crystal; space group; functional; formation energy [eV/atom]
Ga3O4Cl; P4/mmm, no. 123; PBE; -1.22